Computed values

PBE+D3 run on InAlSb2 (R3m), (11-20) surface, 9.1 Å film (remark: doubtful: it includes the strain energy of another functional's geometry) finished: surface energy = 0.55 J/m²
PBE run on monoclinic HfO2(010) surface, 10.4 Å film finished: ionization potential = 3.67 eV
WC run on FeLiN(11-20) surface (P63mc), 8.8 Å film (remark: doubtful) finished: computed band gap = 0.00 eV
rev-vdW-DF2 run on MoWTaS6 (Cm), neutral sulfur monovacancy (site 3 of 6), 27-atom cell finished: mean outward shift of the defect site's first shell of neighbours = -0.012 Å, largest shift of a host atom = 0.074 Å
MACE-MPA-0 (machine-learned potential) run on Al3B2P2As3(11-20) surface (R3m), 3.7 Å film finished: surface energy = 0.49 J/m²
PBEsol run on InGaAlSb3 (P3m1), (11-20) surface, 6.7 Å film (remark: doubtful) finished: work function = 4.72 eV
optB86b-vdW run on fluorite-type PtAl2 (Fm-3m), (110) surface, 10.4 Å film (remark: doubtful: it includes the strain energy of another functional's geometry) finished: surface energy = 1.57 J/m²
RPBE run on RuCoAl2 (P4/mmm) finished: volume = 13.0 Å³ per atom
PBEsol run on AlInMgO4(11-20) surface (R3m), 4.9 Å film finished: computed band gap = 1.73 eV
PBE run on Si2GeC (P-4m2) finished: density of states within about 0.4 eV of the Fermi level = 0.186 states/eV per atom
PBEsol run on AlScO3(11-20) surface (R3c), 10.2 Å film finished: ionization potential = 6.68 eV
rev-vdW-DF2 run on GeBi2Se4 (R3m) finished: volume = 27.3 Å³ per atom
r2SCAN run on TaC (F-43m), (110) surface, 5.1 Å film finished: mean distance to the nearest neighbour = 2.029 Å, distance between the film's outermost nuclei = 3.563 Å, shortest distance between two atoms = 2.008 Å
HSE06@PBE run on B1 SrS(001) surface, 12.0 Å film finished: ionization potential = 5.25 eV
PBEsol run on Ga3PAsSb(11-20) surface (P3m1), 6.1 Å film finished: electron affinity = 4.84 eV
PBEsol run on TiHfN (Cmmm) (remark: without LO-TO splitting) finished: highest zone-center phonon frequency = 617 cm⁻¹